Calculated properties

HSE06 run on Br2 Cl4 Hf1 Na2 (C2/m) finished: mean bond length between the Na site and its 12 nearest neighbours = 3.508 Å
HSE06 run on Co2 Ge2 Pd1 Pt1 (Amm2), at 3 GPa finished: density of states within about 0.4 eV of the Fermi energy = 0.271 states/eV per atom, largest single-site spin moment (m_max) = 1.774 Bohr magnetons
B3LYP run on inverse spinel dimagnesium titanate (Imma), -1.5% biaxial strain in the (001) plane finished: calculated min. direct gap = 4.508 eV
r²SCAN run on Ag3 Pt1 (Pm-3m), at 4 GPa (remark: doubtful: the k-mesh, or the interpolation on it, may be too coarse) finished: density of states within about 0.2 eV of the Fermi energy = 0.257 states/eV per atom, avg. Fermi velocity v_F = 9.350 10⁵ m/s
PBEsol run on Al4 Pt2 V1 (R-3m), +3% uniaxial strain along [1-100] (remark: not the ground state) finished: mean atomic volume = 15.5 Å3/atom
LDA run on SrWF6 (P312) finished: mean atomic volume = 15.7 Å3/atom
SOGGA run on B3N2As (Fmm2) (remark: doubtful: it includes the strain energy of another functional's geometry) finished: ΔE_f = -0.27 eV per atom
OFR2 run on Mo1 Pd1 (Pm-3m) finished: density of states within about 0.2 eV of the Fermi energy = 1.684 states/eV per atom, avg. Fermi velocity v_F = 3.435 10⁵ m/s, ΔE (vs. Pmma phase) = 512.2 meV per atom
HSE06 run on Pb1 Pt2 S3 Se3 (Cm) finished: calculated E_g = 0.00 eV
DD-r2SCANH run on spinel nickel orthogermanate, at 7.5 GPa finished: calculated E_g = 3.97 eV
HSE06 run on Ag1 Au4 Sc5 (P4/mmm) finished: calculated E_g = 0.00 eV
rVV10 run on carbon bisulfide (CS₂) (Cmce), at 4 GPa finished: calculated min. direct gap = 2.013 eV
PBEsol run on Ni2 Pt1 Si4 Ti1 (Pm), -2% uniaxial strain along [001] finished: density of states within about 0.2 eV of the Fermi energy = 0.572 states/eV per atom
optB88-vdW run on C3 Cr2 V2 (C2/m) finished: density of states within about 0.2 eV of the Fermi energy = 0.672 states/eV per atom
rev-vdW-DF2 run on WMo3S2Te6 (Imm2) finished: effective mass of electrons = 0.67 m_e
r2SCAN+D3(BJ) run on C27H22N2O (P-1), at 3 GPa (remark: doubtful: the cell isn't fully relaxed) finished: direction-averaged hole mass m_h (harmonic mean) = 1.982 m_e
DD-r2SCANH run on La1 N2 O2 Si1 Y1 (P3m1), on the lattice of LaYCN2O2 finished: calculated min. direct gap = 2.477 eV
LDA run on Al1 Co7 (Fm-3m) finished: density of states within about 0.2 eV of the Fermi energy = 1.501 states/eV per atom, spin polarization P close to the Fermi level = -45.81 %, largest single-site spin moment (m_max) = 1.328 Bohr magnetons
r²SCAN run on Co1 Pd2 Pt1 Si5 (P3m1), -3% uniaxial strain along [0001] finished: average transverse strain = 1.200 %
r²SCAN run on Ba2SnTiO6 (P4/mmm), started as P4/mmm finished: ΔE_f = -2.98 eV per atom
vdW-DF run on As2 Ga3 P1 (P-3m1) finished: ΔE_f = 0.00 eV per atom
r2SCAN+D3(BJ) run on Ge2 Pt2 Zn1 (P-3m1), at 8 GPa finished: mean atomic volume = 15.7 Å3/atom
SevenNet-l3i5 (machine-learned potential) run on Ba2 C4 Sc1 (I4/mmm) finished: min. optical phonon freq. at Γ (imag. as negative) = -156.4 cm^-1
MACE-MPA-0 (machine-learned potential) run on Al1 Ca1 In2 Mg1 (I-4m2) finished: C44 = 17.48 GPa, ν (Hill average) = 0.335, aggregate compressional wave velocity V_P = 3.883 km s⁻¹, polycrystalline shear wave velocity = 1.933 km s⁻¹, Debye temperature from elastic constants = 218.6 K
PET-OMat-S (machine-learned potential) run on Al1 B3 N2 P2, atomically thin sheet finished: average two-dimensional elastic modulus E_2D = 169.1 N/m
r²SCAN run on Cd1 Mn1 Zn2 (I4/mmm) finished: density of states within about 0.4 eV of the Fermi energy = 0.377 states/eV per atom, largest single-site spin moment (m_max) = 4.024 Bohr magnetons, local orbital moment on the most magnetic species = 0.010 Bohr magnetons
LDA run on Cl2 Mn1 O2 Sn2 (C2/m), spins 120° spiral finished: total magnetic moment per atom = 0.00 μB per atom
rVV10 run on SnReS4 (P3m1) finished: theoretical density = 5.720 g/cm³, mean nearest-neighbour (NN) spacing = 2.515 Å, a = 3.506 Å, unit-cell edge length c = 11.81 Å, mean bond length between the Re site and its 6 nearest neighbours = 2.469 Å
HSE06 run on Ba2 Bi1 Li2 Sb1 (P-6m2) finished: mean atomic volume = 32.5 Å3/atom
r²SCAN run on Ag2 Cd3 Sn1 (C2/m) finished: mean bond length between the Cd site and its 12 nearest neighbours = 3.086 Å
PBEsol+U run on Pb2TiO4 (I4/mmm) finished: calculated min. direct gap = 1.807 eV
WC run on Mo1 Rh1 Ti2 (Fm-3m) (remark: doubtful: it includes the strain energy of another functional's geometry) finished: ΔE_f = -0.54 eV per atom